DFT results

We ran r2SCAN+rVV10 on MgCdSi2Sb2P2 [C2] and found that its energy of mixing from MgCdSi2P4 and MgCdSi2Sb4 in the I-4 structure is 55.21 meV/atom. When ordered Mg0.5Cd0.5SiSb0.5P1.5 [P1, triclinic] is calculated with HISS+SOC (remark: doubtful: it includes the strain energy of another functional's geometry), the energy of mixing from MgCdSi2P4 and MgCdSi2Sb4 in the I-4 structure is 37.31 meV/atom.